Simulation summary

Ta<sub>6</sub>OsRu (C2/m, #12) by r2SCAN meta-GGA → average distance d<sub>avg</sub> from Os to the 8 nearest atoms 2.784 angstrom